First-principles data

W3Mo3Pt2 in P-4m2 / PET-OMat-S (machine-learned potential) / isotropic shear modulus μ (Hill approximation) 94.44 GPa / VRH Young's modulus 252.8 GPa / elastic stiffness coefficient c11 318.0 GPa / elastic stiffness coefficient c12 231.9 GPa / elastic stiffness coefficient c13 232.0 GPa / elastic stiffness coefficient c33 319.5 GPa